Computed values

formula	space group	case	theory	result
chalcopyrite AgAlTe2	-	interstitial hydrogen (H_i)	r²SCAN+rVV10	H-induced change in net cell magnetic moment (one atom added) 0.00 μB
intermetallic Ba6Mg19Al4	F-43m	interstitial hydrogen (H_i)	BEEF-vdW	H-induced change in net cell magnetic moment (one atom added) 0.00 μB
intermetallic LaNi4Rh	Cmmm	interstitial hydrogen (H_i)	DFT-r2SCAN	H-induced change in net cell magnetic moment (one atom added) -0.44 μB; loss of net moment upon insertion of a single hydrogen atom 0.44 μB
VAlB4 (vanadium aluminum boride)	Cmcm	interstitial hydrogen (H_i)	DFT-r2SCAN	H-induced change in net cell magnetic moment (one atom added) 0.16 μB